DFT results

Q: What does DFT-r2SCAN give for Ti4Fe8GeSi3 (R-3m)?
A: The electron eff. mass (ab plane) is 2.1 m_e and the effective electron mass in the c direction is 2.1 m_e.